## PbGe (F-43m), (110) surface, d_slab = 6.8 Å
WC results
vacuum work function: 4.6 eV

## maslovite (PtBiTe), chlorine replacing tellurium, substitution level 1/8
SCAN results
remark: doubtful: it includes the strain energy of another functional's geometry
substitutional energy: 0.4 eV

## NiSi (Pmmn), neutral silicon vacancy defect, in the nickel-rich limit, using a cell of 32 atoms
DFT (PBEsol) results
E_f: 0.4 eV

## HfSSe (P3m1), isolated sheet, 3 layers thick
HSE06@PBE results
electron affinity: 4.7 eV

## Cd3SSeTe (Imm2)
PBE+D3(BJ)+SOC results
remark: doubtful: the gap is so narrow that the bands may be inverted
hole conductivity effective mass (directional harmonic mean): 0.084 m_e

## TiSnO4, (010) surface slab, thickness ≈ 10 Å, indexed as {110} in the underlying tetragonal cell
revPBE results
calculated E_g: 1.4 eV

## InSb (P3m1), tin replacing indium, substitution level 1/18
DFT (PBEsol) results
cell parameter a: 4.634 Å
c-axis lattice parameter: 7.519 Å
mean distance between the dopant and its 4 nearest neighbours: 2.867 Å
ΔV/V (per-atom volumes): 0.636 %

## CaPbZrTiO6 (Pm)
DFT (PBEsol) results
remark: doubtful: the cell and its end members may not have kept one structure
formation energy referenced to the Pmm2 phases of CaPbTi2O6 and CaPbZr2O6: 7.526 meV atom⁻¹

## Si3Ge2Sn (P3m1)
DFT-LDA results
average DOS within approximately ±0.2 eV of the Fermi level: 0.079 states/eV per atom

## Mo3Co3Ge2Si2 (Pm)
WC results
average DOS within approximately ±0.4 eV of the Fermi level: 0.899 states/eV per atom

## FeSb (P63/mmc)
DFT (PBEsol) results
net magnetization: 0.7 Bohr magnetons per atom

## BaPbS2O6 (P21/m)
SevenNet-l3i5 (machine-learned potential) results
volume: 17 Å^3/atom